crystal  system  theory  remark  standard Gibbs free energy change at 25 °C [kJ/mol]
aqueous conversion of C6H6O7²⁻ (singlet, closed by a hydrogen bond from an acidic OH to another of its oxygens, protonated at alcohol O and carboxyl O) to C6H6O7²⁻ (singlet, protonated at alcohol O and carboxyl O)  ligand, in any protonation state: citrate  r2SCAN-D4/SMD//B3LYP-D4 with no outer waters  not checked against measurements  30.4
the aqueous conversion of [Pb(C2H7NO)(H2O)3]²⁺ (square pyramidal, singlet, ligand bound by 1 alcohol OH and 1 amine N, protonated at coordinated alcohol O) to [Pb(C2H7NO)(H2O)2]²⁺ (seesaw, singlet, ligand bound by 1 alcohol OH and 1 amine N, protonated at coordinated alcohol O)  balanced by liquid water; ligand, in any protonation state: ethanolamine  ωB97M-V/SMD//B3LYP-D4 with 12 explicit outer waters and a learned potential's vibrations  not checked against measurements; unsure by about 10 kJ/mol; a structure keeps a stray imaginary mode  15.0
aqueous conversion of [Ru(NH2OH)3(H2O)3]³⁺ (octahedral, doublet, ligand bound by 2 O on N and 1 amine N, protonated at O on N and amine N ×2) to [Ru(NH2OH)3(H2O)3]³⁺ (octahedral, doublet, ligand bound by 1 O on N and 2 amine N, protonated at O on N ×2 and amine N)  ligand, in any protonation state: hydroxylamine  ωB97M-V/SMD//B3LYP-D4 with no outer waters  not checked against measurements  -11.6
coordination change in water from six-coordinate octahedral [TaF(OH)₄(H₂O)] to five-coordinate trigonal bipyramidal [TaF(OH)₄] (both in the singlet state)  water in the balanced reaction taken as liquid  ωB97M-V/SMD//B3LYP-D4 with no outer waters  not checked against measurements  16.2
aqueous conversion of [Co(C3H2O4)(OH)(H2O)3]⁻ (octahedral, quartet, ligand bound by 2 carboxyl O) to [Co(C3H2O4)(OH)(H2O)]⁻ (tetrahedral, quartet, ligand bound by 2 carboxyl O)  balanced by liquid water; ligand, in any protonation state: malonate  PBE0-D3(BJ)/SMD//B3LYP-D4 with no outer waters  not checked against measurements  -20.2
aqueous conversion of [NiF2(OH)(H2O)3]⁻ (distorted octahedral, triplet) to [NiF2(OH)(H2O)2]⁻ (square pyramidal, triplet)  water in the balanced reaction taken as liquid  LC-ωPBE-D3(BJ)/SMD//B3LYP-D4 with no outer waters  not checked against measurements  -4.0
the aqueous conversion of [Hf(C2H4NO2)2(OH)2(H2O)] (pentagonal bipyramidal, singlet, ligand bound by 2 amine N and 2 carboxyl O) to [Hf(C2H4NO2)(C2H5NO2)(OH)3] (octahedral, singlet, ligand bound by 1 amine N and 2 carboxyl O, protonated at amine N)  balanced by liquid water; ligand, in any protonation state: glycinate  LC-ωPBE-D3(BJ)/SMD//B3LYP-D4 with no outer waters  not checked against measurements  -2.0
aqueous conversion of [Cu(NCS)(H2O)3] (distorted tetrahedral, singlet, ligand bound by 1 N) to [Cu(NCS)(H2O)] (linear, singlet, ligand bound by 1 N)  balanced by liquid water; ligand, in any protonation state: thiocyanate  PBE0-D3(BJ)/SMD//B3LYP-D4 with no outer waters  not checked against measurements  -15.1
the aqueous conversion of [FeCl4]⁻ (tetrahedral, sextet) to [FeCl4(H2O)]⁻ (trigonal bipyramidal, sextet)  balanced by liquid water  ωB97M-V/SMD//B3LYP-D4 with no outer waters  not checked against measurements  24.3
aqueous conversion of [Zn(C2O4)(H2O)4] (octahedral, singlet, ligand bound by 2 carboxyl O) to [Zn(C2O4)(H2O)2] (tetrahedral, singlet, ligand bound by 2 carboxyl O)  balanced by liquid water; ligand, in any protonation state: oxalate  ωB97M-V/SMD//B3LYP-D4 with no outer waters  not checked against measurements  22.3
the aqueous conversion of [Zn(H3SiO4)(H2O)5]⁺ (octahedral, singlet, ligand bound by 1 O, protonated at O ×3) to [Zn(H3SiO4)(H2O)4]⁺ (trigonal bipyramidal, singlet, ligand bound by 1 O, protonated at O ×3)  balanced by liquid water; ligand, in any protonation state: silicate  r2SCAN-D4/SMD//B3LYP-D4 with no outer waters  not checked against measurements  9.5
the aqueous conversion of [In(C6H4O2)2(H2O)2]⁻ (octahedral, singlet, ligand bound by 4 phenolic O) to [In(C6H4O2)2(H2O)]⁻ (square pyramidal, singlet, ligand bound by 4 phenolic O)  balanced by liquid water; ligand, in any protonation state: catecholate  PBE0-D3(BJ)/SMD//B3LYP-D4 with no outer waters  not checked against measurements  4.0